Task: estimate the r2SCAN meta-GGA result for the (112) facet of Sr₂Zn₄InGe₃ (P-4m2) (Ge termination above Zn).
Answer: work function φ 3.81 eV

Q: What does r2SCAN meta-GGA give for the (01-12) surface of InP3 (R-3m) (ending in In over P)?
A: The work function φ is 4.02 eV.

Q: What does r2SCAN meta-GGA give for the (100) surface of Co20Al3B6 (Fm-3m) (ending in B over 2 Al)?
A: The work function φ is 4.56 eV.

Task: estimate the r2SCAN meta-GGA result for the (111) facet of eta-carbide-type Ti₄Ir₂O (Ti₃O termination above Ir).
Answer: work function φ 2.94 eV